Computed values

Sc:Hf<sub>0.5</sub>Zr<sub>0.5</sub>O<sub>2</sub> in the antipolar Pbca phase, 12.5 cation% Sc, with compensating V_O on 3.12% of O sites, in-plane cell vectors of the polar phase's (001) plane scaled by +2% biaxial strain, own orientation of lowest energy, one special quasi-random Hf<sub>14</sub>Zr<sub>14</sub>Sc<sub>4</sub>O<sub>62</sub> cell by r2SCAN+rVV10 (remark: not checked against measurements) -> film energy relative to the polar orthorhombic phase (Pca2_1) film -18.1 meV per formula unit
hydroxylated m-HfO<sub>2</sub>(-111) surface (OH coverage: 2.3 nm⁻² terminal, 2.3 nm⁻² bridging), band of the bend of OH bonded to two Hf (the higher in wavenumber of 2 such; one mode per cell) at the reacting site before the step O-HfCl3* + H2O → O-HfCl2(OH)* + HCl (earlier: HfCl4 binds at O-H and loses Cl as HCl), lateral cell size 1.3 nm² by rev-vdW-DF2 (remark: such values missed their lab check in r2SCAN+rVV10) -> harmonic frequency 763 cm⁻¹